First-principles data

Crystal, Space group, Theory, Result
Br3ClU, "C2/m, no. 12", r²SCAN+rVV10 shifted to the HSE06 gap, refractive index in the long-wavelength limit 1.94; ε∞ 3.76; index of refraction at 589 nm 2.01; double refraction at long wavelengths 0.105; birefringence Δn at 589 nm 0.127; photon energy at which the direct absorption coefficient reaches 1 μm⁻¹ 2.82 eV
MgZr2Ni, P4mm, r2SCAN meta-GGA, imaginary dielectric function ε2 (interband only) at 3 eV 15; imaginary dielectric function ε2 (interband only) at 5 eV 6.2